First-principles data

RPBE//r2SCAN+rVV10 run on otherwise H-covered Ge(001)-2×1, reaction Si3H8(g) → Si2H5* + SiH3* (dissociative adsorption) at the two atoms of one dimer (bare Ge and bare Ge), 2.56 nm² cell (remark: not checked against measurements; one fragment hasn't reached its own site; other bonds change too) finished: overall reaction energy, from the separated reactants to the product = 0.82 eV
PBEsol run on gamma-MoNi3, crystal structure from r2SCAN, cell edges a, c, b in order of increasing length finished: ballistic-limit conductance per cross-sectional area, current crossing the (001) plane = 0.392 ×10¹⁵ S/m², ballistic-limit conductance per cross-sectional area, current crossing the (100) plane = 0.477 ×10¹⁵ S/m², ballistic-limit conductance per cross-sectional area, current crossing the (010) plane = 1.19 ×10¹⁵ S/m², ballistic-limit conductance per cross-sectional area, current crossing the (110) plane = 0.828 ×10¹⁵ S/m², ballistic-limit conductance per cross-sectional area, current crossing the (101) plane = 0.464 ×10¹⁵ S/m², ballistic-limit conductance per cross-sectional area, current crossing the (011) plane = 0.826 ×10¹⁵ S/m²
r2SCAN-D4/SMD//B3LYP-D4 with no outer waters run on aqueous equilibrium [GaCl4]⁻ + Cl⁻ ⇌ [GaCl5]²⁻ (remark: the same calculation in ωB97M-V/SMD missed its lab check; the method's mean absolute error on like measurements is 8.8 log units) finished: common logarithm of the equilibrium binding constant at 25 °C = -7.3
ωB97M-V//ωB97X-D3(BJ) run on gas-phase dissociation SnH3(tBu)⁻ → SnH2(tBu) + H⁻ (remark: not checked against measurements; the ion is at best metastable) finished: ΔE_diss(0 K) = 2.01 eV
r²SCAN run on an extra Tl atom in hydrogenated amorphous silicon carbonitride (SiCN:H) with 39% H, charge +3, Fermi level at mid-gap, mean over cells' lowest sites (remark: not checked against measurements; the glass is a bond-switching model) finished: solution energy relative to bulk Tl = 6.08 eV, solution energy referenced to the isolated Tl atom = 4.00 eV
HSE06-D3(BJ)//r2SCAN+rVV10 run on adsorbate-free Si0.75Ge0.25(001)-(2×1) with its in-plane lattice constrained to that of Si (−1.0%), reaction SiH4(g) → SiH3* + H* (dissociative adsorption; SiH3 goes to the Ge atom and H to the Si atom) at the two atoms of one dimer (bare Si and bare Ge), 2.36 nm² surface cell (remark: not checked against measurements; one random arrangement of the alloy) finished: E_ads before reaction (negative = bound) = -0.57 eV, overall reaction energy, from the separated reactants to the product = -1.96 eV
PBE0-D3(BJ)//ωB97X-D3(BJ) run on gaseous ReF2, name: rhenium difluoride finished: electronic energy of the S = 3/2 state relative to the S = 5/2 state = 0.58 eV
transition-state theory on r2SCAN+rVV10 run on Cu2O(100) model of the Cu native oxide, with 5.6 bridging OH sites per nm², dichlorobis(cyclopentadienyl)hafnium adsorbed, 1.43 nm² supercell (remark: not checked against measurements) finished: Arrhenius activation energy for molecular desorption (250 °C) = 1.17 eV, log10 of the prefactor of molecular desorption in s⁻¹ at 250 °C = 18.5, base-10 logarithm of the rate constant for desorption of the intact molecule in s⁻¹ at 150 °C = 4.5, base-10 logarithm of the rate constant for desorption of the intact molecule in s⁻¹ at 250 °C = 7.2, base-10 logarithm of the rate constant for desorption of the intact molecule in s⁻¹ at 350 °C = 9.0, base-10 logarithm of the rate constant for desorption of the intact molecule in s⁻¹ at 450 °C = 10.3
r2SCAN-D4//ωB97X-D3(BJ) run on the gas-phase ion-pair formation e⁻ + SOF3 → SF3⁺ + O⁻ + e⁻ (remark: not checked against measurements) finished: 0 K thermochemical threshold energy = 11.24 eV
PBEsol + spin-orbit coupling + Landauer transport run on the Σ5 (210)[001] symmetric tilt grain boundary in fcc Ir (remark: the same calculation in r2SCAN missed its lab check) finished: specific resistance = 0.498 fΩ m², electron reflection coefficient R (mean) = 49.4 %, specific Landauer conductance (per unit area) = 0.9911 ×10¹⁵ S/m²
PBE0-D3(BJ)/SMD//B3LYP-D4 run on OH⁻ attack on SiCl3-Cl in water leading to Si–Cl cleavage, microsolvated by 3 extra waters, 1 mol/L etchant, associative route (remark: this method missed its lab check; the change with temperature is unreliable) finished: per-bond log10 TST rate (rate in s⁻¹) for 1 M etchant at T = 80 °C = 3.1
rev-vdW-DF2//r2SCAN+rVV10 run on Cu (111), bare, reaction C3H7Cl2Si* → C3H7* + Cl2Si* at a full inhibitor layer of trichloro(propyl)silane (bound by Si(nPr)Cl3 → SiC3H7Cl2* + Cl*; 2.0 per nm²), 1.48 nm² supercell (remark: r2SCAN+rVV10 missed its lab check on layers' densities and losses; an unconfirmed saddle) finished: Ea = 1.49 eV
binary-encounter-Bethe (BEB) theory on Hartree-Fock orbitals with an ωB97M-V threshold run on gaseous AlPhCl, name: chloro(phenyl)aluminium (remark: not checked against measurements) finished: total ionisation cross section σ_ion for 8 eV electrons = 0.0795 Å², total ionisation cross section σ_ion for 10 eV electrons = 0.549 Å², total ionisation cross section σ_ion for 12 eV electrons = 1.53 Å², total ionisation cross section σ_ion for 15 eV electrons = 3.66 Å², total ionisation cross section σ_ion for 20 eV electrons = 7.74 Å², total ionisation cross section σ_ion for 30 eV electrons = 13.4 Å²
PBE0-D3(BJ)//ωB97X-D3(BJ) run on reactant complex of the gas-phase reaction Si(CH3)3(NHSi(CH3)3) + Si(NH2)4 → Si(CH3)3(NH2) + Si(CH3)3(NHSi(NH2)3), singlet; second reactant: a molecular model of an amino group; surface modeled: silicon nitride (remark: not checked against measurements) finished: H_rel (298 K, separated reactants as zero) = -30.6 kJ mol⁻¹
r²SCAN run on amorphous form of InGaZnO4, In atom (bonded to 5 O and 1 H; to 6 O without the defect; 2.06 Å from the defect) (the higher in shift of 2 such) at an O vacancy holding two H (charge 0; as two H on metals; the missing O was bonded to 3 In and 1 Ga; nearest metals Ga at 1.7 Å, In at 2.1 Å, In at 2.3 Å, In at 2.6 Å and Zn at 3.4 Å) (remark: not checked against measurements; a learned potential made the glass; with the core hole its sign may differ) finished: initial-state chemical shift of the In 1s binding energy from its mean in the defect-free film = 0.37 eV, In 1s binding energy shift in the initial-state approximation, relative to the same atom without the defect = 0.49 eV
HISS run on β-Si3N4, Nb substituting for Si (NbSi), spin state with total moment 0 μB for defect charge -3 and 1 μB for defect charge -4, metastable form of the defect at charge -3 (remark: one charge is never the lowest (negative U); an unsure charge correction; this method missed its lab check) finished: transition level (3-/4-) above Ev = 5.45 eV, transition level (3-/4-) below Ec = 1.18 eV